RPBE predicts that a single Mo adatom on one layer of pseudomorphic Pd on W(110) (remark: not checked against measurements; functionals disagree on its spin; the added element's arrangement is assumed) has a hopping barrier along the easiest diffusion direction of 0.247 eV. RPBE gives Hf_1 on Ta(110) (remark: the same calculation in r2SCAN+rVV10 missed its lab check on barriers) a hopping barrier along the easiest diffusion direction of 0.368 eV. PBEsol gives Ru/Ir(2 ML)/Ru(0001) with the overlayer pseudomorphic, single adatom (remark: not checked against measurements; functionals disagree on its spin; the added element's arrangement is assumed) a hopping barrier along the easiest diffusion direction of 0.430 eV. PBEsol gives atomic Si on single-layer graphene (isolated adatom) (remark: the same calculation in r2SCAN+rVV10 missed its lab check on barriers) a hopping barrier along the easiest diffusion direction of 0.067 eV. r²SCAN+rVV10 predicts that a single copper adatom on copper (100) with zirconium on a quarter of the top-layer lattice sites (remark: not checked against measurements; a lower route may have been missed; the adatom is metastable, as it's lower once it enters or rearranges the surface; the adatom is partly embedded, or the surface buckles under it; the added element's arrangement is assumed) has a hopping barrier along the easiest diffusion direction of 0.651 eV and an activation energy for adatom exchange with a surface atom of 0.472 eV. RPBE predicts that Mo_1 on Ti(0001) (remark: the same calculation in r2SCAN+rVV10 missed its lab check on barriers; functionals disagree on its spin) has a hopping barrier along the easiest diffusion direction of 0.152 eV and an activation energy for adatom exchange with a surface atom of 0.973 eV. rev-vdW-DF2 gives a lone Ni adatom on the bare (010) face of NiSi (space group No. 62 in the Pnma setting, b shortest) (remark: the same calculation in r2SCAN+rVV10 missed its lab check on barriers; the thin slab distorts; the surface is metastable, as it has a lower form) a hopping barrier along the easiest diffusion direction of 1.037 eV and an E_d (hopping, second easiest direction) of 2.103 eV. PBEsol gives C_1 on Pd(111) (remark: the same calculation in r2SCAN+rVV10 missed its lab check on barriers) a hopping barrier along the easiest diffusion direction of 0.650 eV. HSE06//r²SCAN+rVV10 predicts that an adsorbed Ag monomer on fully H-capped Si(111) (one H per topmost Si) (remark: the same calculation in r2SCAN+rVV10 missed its lab check on barriers; the program warned about an electronic state) has a hopping barrier along the easiest diffusion direction of 0.011 eV. RPBE predicts that a single Mo adatom on Co(0001) with Ni in a quarter of its top layer (remark: not checked against measurements; functionals disagree on its spin; the added element's arrangement is assumed) has a hopping barrier along the easiest diffusion direction of 0.533 eV. RPBE predicts that Ir_1 on Rh(110) (remark: the same calculation in r2SCAN+rVV10 missed its lab check on barriers; functionals disagree on its spin) has a hopping barrier along the easiest diffusion direction of 0.655 eV, an E_d (hopping, second easiest direction) of 1.547 eV and an activation energy for adatom exchange with a surface atom of 0.697 eV. r²SCAN+rVV10 gives a single H adatom on monolayer MoS2 (remark: this method missed its lab check on barriers; a lower route may have been missed) a hopping barrier along the easiest diffusion direction of 0.400 eV. PBEsol gives a single Cu adatom on Mo(110) with Pt in a quarter of its top layer (remark: not checked against measurements; the added element's arrangement is assumed) a hopping barrier along the easiest diffusion direction of 0.443 eV and an activation energy for adatom exchange with a surface atom of 0.874 eV. rev-vdW-DF2 gives a single Ta adatom on TiN(111), with a full layer of O in the places of the next N (remark: the same calculation in r2SCAN+rVV10 missed its lab check on barriers; an idealized termination) a hopping barrier along the easiest diffusion direction of 1.211 eV. RPBE predicts that Rh_1 on clean NiAl(110) (remark: the same calculation in r2SCAN+rVV10 missed its lab check on barriers) has a hopping barrier along the easiest diffusion direction of 0.433 eV. HSE06//r²SCAN+rVV10 gives Pt_1 on clean GaN(101̄0) (remark: the same calculation in r2SCAN+rVV10 missed its lab check on barriers) a hopping barrier along the easiest diffusion direction of 0.923 eV and an E_d (hopping, second easiest direction) of 1.683 eV. r²SCAN+rVV10 predicts that the Mo monomer on a monolayer of Ru strained pseudomorphically to Ir(111) (remark: not checked against measurements; the program warned about an electronic state; the added element's arrangement is assumed) has a hopping barrier along the easiest diffusion direction of 0.588 eV. r²SCAN+rVV10 predicts that Rh_1 on clean InP(110) (remark: this method missed its lab check on barriers; it lies within the top layers, so is no ordinary adatom) has a hopping barrier along the easiest diffusion direction of 0.475 eV and an E_d (hopping, second easiest direction) of 1.505 eV. RPBE predicts that an individual Co adatom on the bare Ta-terminated (0001) face of θ-phase TaN (remark: the same calculation in r2SCAN+rVV10 missed its lab check on barriers; functionals disagree on its spin) has a hopping barrier along the easiest diffusion direction of 0.248 eV. PBEsol gives Al_1 on Pt(111) (remark: the same calculation in r2SCAN+rVV10 missed its lab check on barriers) a hopping barrier along the easiest diffusion direction of 0.243 eV. PBEsol predicts that an isolated Ag adatom on Ag(111) biaxially compressed by 3% (remark: not checked against measurements) has a hopping barrier along the easiest diffusion direction of 0.048 eV.